Task: estimate the DD-RSH-CAM result for a Zn_C center in 4H-silicon carbide (2b site, CN = 4 (Si), d_avg = 1.88 Å).
Answer: shortest Zn–Si bond length, q = -2 2.11 angstrom and Δr(Zn) from the lattice site, q = -2 0.01 angstrom